DFT results

Within GAM, the (010) surface plane of Ni3Sn2Sb2 [Cm] (6.0 Å film) is found to have a density of states within about 0.2 eV of the Fermi level of 0.588 states/eV per atom.
A two-dimensional structure of TaW2SnS8 [Cm] (2 layers) was studied in optB86b-vdW, where its density of states within about 0.2 eV of the Fermi level equals 0.335 states/eV per atom.
Within LDA, Pd4AuCu [P4/mmm] is found to have a density of states within about 0.2 eV of the Fermi level of 1.352 states/eV per atom.
The (110) surface plane of HfAuCuZn [F-43m] (6.7 Å film) was studied in MVS, where its density of states within about 0.2 eV of the Fermi level equals 0.595 states/eV per atom.